Calculated properties

When gaseous Pt(CO)3(py) (name: tricarbonyl(pyridine)platinum) is calculated with r2SCAN-D4//ωB97X-D3(BJ) (remark: not checked against measurements), the VIE is 8.03 eV, the adiabatic ionization energy (AIE) is 7.14 eV, the adiabatic electron affinity (AEA) with the anion as a loose complex of fragments is 1.53 eV and the vertical electron detachment energy of the weakly bound anionic fragment complex is 1.95 eV.
We ran ωB97M-V//ωB97X-D3(BJ) on gaseous Sn(dmae)2 (name: bis(2-dimethylaminoethoxo)tin) (remark: not checked against measurements) and found that its VIE is 7.30 eV and its adiabatic ionization energy (AIE) is 6.87 eV.
When gaseous BCl2(hmds) (name: (bis(trimethylsilyl)amino)dichloroborane) is calculated with r2SCAN-D4//ωB97X-D3(BJ) (remark: this method's mean absolute error is over its lab check's limit), the VIE is 8.75 eV.
When gaseous Pt(O2CH)2 (name: bis(formato)platinum) is calculated with CCSD(T)//ωB97X-D3(BJ) (remark: not checked against measurements), the VIE is 9.59 eV, the adiabatic ionization energy (AIE) is 9.43 eV, the EA (vertical) is 0.33 eV, the adiabatic electron affinity including structural rearrangement of the anion is 1.80 eV and the VDE (rearranged anion) is 3.88 eV.